Computed values

| Formula | Space group | System | Theory | Remark | Result |
|---|---|---|---|---|---|
| Mo(110) bearing 5.4 terrace Cl per nm² | - | etch step *MoCl3 + *Cl → MoCl4(g) (the Mo is an adatom, and takes Cl from the terrace), 1.12 nm² surface cell | r2SCAN+rVV10 | not checked against measurements; a structure isn't fully relaxed; the open-shell product is less sure | overall barrier (largest rise from any state to a later one, desorption included) 5.02 eV |
| Al(CH3)2Cp adsorbed on Al/Ni-terminated NiAl(110) | - | - | r2SCAN+rVV10//rev-vdW-DF2 | the same calculation in rev-vdW-DF2 missed its lab check on binding energies | harmonic free energy of adsorption at 10 Pa (200 °C) -0.18 eV; harmonic free energy of adsorption at 10 Pa (300 °C) 0.13 eV; harmonic free energy of adsorption at 10 Pa (400 °C) 0.43 eV |
| hexagonal La2O3 | P-3m1, No. 164 | substitutional niobium on the lanthanum site | HSE06 | - | distance from the Nb atom to its nearest neighbour, O (charge +2) 1.88 Å; displacement of the Nb atom from the lattice site (charge +2) 0.41 Å; distance from the Nb atom to its nearest neighbour, O (charge +1) 1.95 Å; displacement of the Nb atom from the lattice site (charge +1) 0.44 Å; distance from the Nb atom to its nearest neighbour, O (charge -1) 1.95 Å; displacement of the Nb atom from the lattice site (charge -1) 0.89 Å |
| gaseous C7F8⁺ | - | doublet, cation of: octafluorotoluene | ωB97X-D3(BJ) | - | lowest Hirshfeld spin population on one C atom -0.04; highest Hirshfeld spin population on one C atom 0.22 |
| Al(111) bearing 0.9 terrace H per nm² | - | etch step *AlH2 + *H → AlH3(g) (the Al is an adatom, and takes H from the terrace), 1.10 nm² surface cell | rev-vdW-DF2//r2SCAN+rVV10 | not checked against measurements | reaction energy (to the separated products) 0.81 eV; reaction energy (to the adsorbed products, before desorption) -0.52 eV; desorption energy of the gaseous product 1.32 eV |
| gas-phase dissociative ionization e⁻ + GaMe(vinyl) → Ga(vinyl) + CH3⁺ + 2 e⁻ | - | - | CCSD(T)//ωB97X-D3(BJ) | not checked against measurements | thermochemical threshold energy at 0 K 11.16 eV |
| the reaction SiH2N(C(CH3)(NCH(CH3)2))(CH(CH3)2)* → iPr-amd* + SiH2* on Co/Si-terminated CoSi2(110) | - | iPr-amd: N,N'-diisopropylacetamidinate | harmonic transition-state theory on r2SCAN+rVV10//rev-vdW-DF2 | the same calculation in rev-vdW-DF2 missed its lab check on barriers; the barrier may be too low, as DFT didn't follow the whole path | log10 of the forward rate constant in s⁻¹ (200 °C) 7.0; log10 of the forward rate constant in s⁻¹ (300 °C) 8.1; log10 of the forward rate constant in s⁻¹ (400 °C) 8.8; log10 of the backward rate constant in s⁻¹ (300 °C, per site at unit coverages) 4.3 |
| aqueous cleavage of the Si-O bond of Si(OH)3-OC2H5 (a cluster model of deposited SiO2) by F⁻ | - | microsolvated by 3 extra waters, 1 mol/L etchant, associative route | DLPNO-CCSD(T)/CBS//B3LYP-D4 plus ωB97M-V/SMD solvation | this method missed its lab check | Gibbs energy of the reactant complex relative to the separated reactants (25 °C) 18.2 kJ/mol; Gibbs energy of the first transition state relative to the separated reactants (Si-F forms, 25 °C) 42.0 kJ/mol; Gibbs energy of the intermediate relative to the separated reactants (adduct, 25 °C) 23.9 kJ/mol; Gibbs energy of the second transition state relative to the separated reactants (Si-O breaks and 2 H transfers, 25 °C) 77.8 kJ/mol; Gibbs energy of the product complex relative to the separated reactants (25 °C) 25.0 kJ/mol |